First-principles data

With DFT (r2SCAN), we obtain for an O vacancy near the interface of Al2O3 on cation-terminated In0.5Ga0.5As(001) (5.8 Å into the amorphous Al2O3 from interface 2, the lower cation-terminated (001) face of In0.5Ga0.5As against Al2O3, at a site bonded to 3 Al) (remark: one site in one model; shallow levels aren't counted; a nearby site is lower; a lower state of another sort isn't counted; a lower structure may be missing) a stable charge state at the VBM of In0.5Ga0.5As of 2 e and a most stable defect charge when the Fermi energy is at the bottom of the In0.5Ga0.5As conduction band of 1 e.